DFT results

Compound  Symmetry  System  Theory  net magnetic moment μ [μB per atom]
LiZrCoPb  P42/mmc  -  r2SCAN+rVV10  0.15
NbFeBC  P4/nmm  on the lattice of HfFeBC  LDA+SOC  0.38